Formula & Functional & Remark & ΔE_elec of reaction [eV] & Reaction free energy ΔG(T = 200 °C, pi = 1 bar for each gas) [eV] & Reaction free energy ΔG(T = 300 °C, pi = 1 bar for each gas) [eV] & Reaction free energy ΔG(T = 400 °C, pi = 1 bar for each gas) [eV] \\
\hline
the reaction RuH2(PF3)4(g) + AlH3(N(CH3)3)(g) → RuAl(s) + N(CH3)3(g) + 4 PF3(g) + 5/2 H2(g) & r2SCAN+rVV10//rev-vdW-DF2 & this method missed its lab check, putting depositions too far uphill & 1.82 & -2.26 & -3.03 & -3.80 \\
reaction Ti(CH3)Cl3(g) + Si2H6(g) → TiSi2(s) + H2(g) + CH4(g) + 3 HCl(g) & r2SCAN+rVV10//rev-vdW-DF2 & this method missed its lab check, putting depositions too far uphill & 1.00 & -0.44 & -0.74 & -1.03 \\
reaction Pt(MeCp)(CH3)3(g) + 13 O2(g) → Pt(s) + 9 CO2(g) + 8 H2O(g) & r2SCAN+rVV10//rev-vdW-DF2 & this method missed its lab check, putting depositions too far uphill & -54.46 & -55.62 & -55.94 & -56.26 \\
reaction Ru(EtCp)2(g) + 31/3 O3(g) → Ru(s) + 14 CO2(g) + 6 H2(g) + 3 H2O(g) & rev-vdW-DF2 & this method missed its lab check, putting depositions too far uphill & -75.10 & -83.01 & -84.52 & -86.03 \\
reaction WH2Cp2(g) + 5 HCHO(g) → W(s) + 5 C2H2(g) + 5 CO(g) + 6 H2(g) & rev-vdW-DF2 & this method missed its lab check, putting depositions too far uphill & 12.42 & 4.14 & 2.69 & 1.23 \\
reaction Ta((CH3)3CN)(N(CH3)2)3(g) + 2 SiH2Cl2(g) → TaSi2(s) + CH3C(CH2)CH3(g) + 2 CH3NCH2(g) + 2 HCN(g) + 7/2 H2(g) + 4 HCl(g) & optB88-vdW//rev-vdW-DF2 & this method missed its lab check, putting depositions too far uphill & 10.10 & 2.67 & 1.37 & 0.05 \\
the reaction 2 Ti(C6H6)2(g) + 1/2 Si2Cl6(g) → TiSi(s) + TiCl3(g) + 2 C6H6(g) + 6 C2H2(g) & rev-vdW-DF2 & this method missed its lab check, putting depositions too far uphill & 12.48 & 6.62 & 5.52 & 4.41 \\
the reaction ZrCp2Cl2(g) + 2 SiH3CH3(g) → ZrSi2(s) + 2 CpH(g) + 2 CH4(g) + 2 HCl(g) & optB88-vdW//rev-vdW-DF2 & this method missed its lab check, putting depositions too far uphill & 3.03 & 1.30 & 0.93 & 0.56 \\